DFT results

With HSE, we obtain for a (001) slab of L-antimony(III) oxyfluoride (Sb-terminated, with O beneath, from the bulk band edges) a CBM depth below vacuum of 1.37 eV.
With HSE, we obtain for a (022̄1) slab of Rb₃H₆TeO₆Cl₃ in R3̄c (H-terminated, with O, H (out of HCl), HO₂ (out of RbHO₂) and Te beneath, from the bulk band edges) a CBM depth below vacuum of 2.21 eV.
With r2SCAN+rVV10, we obtain for a (11̄1) slab of C₂₀H₂₄N₂O₁₄Rb₂ in P1̄ (terminated by H (out of HO₂), with O (out of HO), half a layer of H, HO, H (out of HO), 2 O (out of HO₂) and H beneath, from the bulk band edges) a CBM depth below vacuum of 4.23 eV.
With r²SCAN, we obtain for the (101) surface of α-BaZr(PO4)2 in C2/m (ending in O over O and 2 O, from the bulk band edges) a CBM depth below vacuum of 2.78 eV.
With r²SCAN, we obtain for the (01-1) surface of CuAuF5 in P-1 (ending in F over F and CuAuF, from the bulk band edges) a CBM depth below vacuum of 7.02 eV.
With HSE, we obtain for a (010) slab of ordered SrTe₀.₇₅Se₀.₂₅ in P2/c (Sr₂TeSe-terminated, with Sr₂Te₂ beneath, from the bulk band edges) a CBM depth below vacuum of 2.25 eV.
Calculations on a (001) slab of CsBa₂Cr₂F₁₁ in I4/mmm (terminated by half a layer of CsF, with Cr beneath, from the bulk band edges) with HSE yield a CBM depth below vacuum of 1.26 eV.
Calculations on a (100) slab of Na₅CoO₂S in P4/mmm (Na₃CoO₂-terminated, with Na₂S beneath, from the bulk band edges) with r²SCAN yield a CBM depth below vacuum of 1.83 eV.